Compound & Symmetry & Method & Remark & ΔH_f [eV atom⁻¹] \\
\hline
K₃Rb₂AuO₂Te & P4̄m2 & r2SCAN+rVV10 & doubtful: it includes the strain energy of another functional's geometry & -1.21 \\
ScRh₄ & I4/m & r2SCAN meta-GGA & - & -0.45 \\
MgMn₂Rh₃ & P4/mmm & MACE-MPA-0 (machine-learned potential) & - & -0.32 \\
Zr2RhAu6 & C2/m & OFR2 & doubtful: it includes the strain energy of another functional's geometry & -0.47 \\
SnPbGe₅Se₅Te₂ & Imm2 & PET-MAD-S 1.6 (machine-learned potential) & - & -0.19 \\
NiGa3 & P42/mnm & HSE06 hybrid DFT & doubtful: it includes the strain energy of another functional's geometry & -0.23 \\
RbAlO2 & I-42d & r2SCAN meta-GGA & - & -2.79 \\
Co5Pt6Ni & Immm & MACE-MPA-0 (machine-learned potential) & - & -0.09 \\
SrTaNO₂ & Ima2 & SCAN & doubtful: it includes the strain energy of another functional's geometry & -2.70 \\
V₂Pd₂C & R3̄m & HSE06 hybrid DFT & doubtful: it includes the strain energy of another functional's geometry & -0.49 \\
Fe13Co3 & P4/mmm & DFT-LDA & doubtful: it includes the strain energy of another functional's geometry & 0.08 \\
Mn3Cr8Si5 & Pm-3m & MACE-MPA-0 (machine-learned potential) & - & -0.18 \\
IrNi₆Cu₂Ag₃ & Immm & PET-OMat-S (machine-learned potential) & - & 0.21 \\
Y₅SiTe₅ & C2/m & r2SCAN+SOC & doubtful: it includes the strain energy of another functional's geometry & -1.57 \\
Ba3InSb2O9 & P-3m1 & MACE-MPA-0 (machine-learned potential) & - & -2.24 \\
BaCa & P4/nmm & DFT-LDA & doubtful: it includes the strain energy of another functional's geometry & 0.06 \\